- rhombohedral Cr2 Cu1 Ga1 Se6 in R3, No. 146: SevenNet-0 (machine-learned potential) (remark: doubtful: it relaxed to a cell whose proportions differ from the given one's by over 8%) formation energy -0.42 eV/atom
- orthorhombic Al1 Sb1 in Immm, No. 71: GGA-PBE formation energy 0.06 eV/atom; vs measured: Al1 Sb1 (zincblende, F-43m): formation enthalpy -50.4 kJ/mol (298.15 K)
- monoclinic N5 Sc4 Y1 in C2/m, No. 12: DFT-LDA formation energy -2.49 eV/atom
- monoclinic Al1 Br1 P1 Rb1 in Cc, No. 9: GGA-PBEsol formation energy -0.80 eV/atom